crystal & case & method & remark & result \\
\hline
Si3Ge (P-4m2) with C on 0.521% of the Si sites (1.9×10²⁰ cm⁻³) & ordered alloy, periodic array of neutral dopants, site beside 4 Si, at the undoped r2SCAN lattice, site symmetry -42m, no spin-orbit coupling & TASK on r2SCAN geometries & not checked against measurements; another form is close in energy, and other methods may prefer it & undoped-host energy of the Γ–Z conduction valley 0.33 of the way from Γ toward Z, measured from the CBM 0.254 eV; shift on doping of the conduction valley located 0.33 of the way from Γ to Z relative to the conduction band minimum 0.013 eV \\
Si3Ge (P-4m2) with Se on 2.08% of the Si sites (7.5×10²⁰ cm⁻³) & ordered alloy, periodic array of neutral dopants, site beside 2 Si and 2 Ge, at the undoped r2SCAN lattice, site symmetry mm2, no spin-orbit coupling & LAK on r2SCAN geometries & not checked against measurements; another form is close in energy, and other methods may prefer it; its carriers are neither clearly free nor bound & undoped-host energy of the Γ–Z conduction valley 0.33 of the way from Γ toward Z, measured from the CBM 0.156 eV \\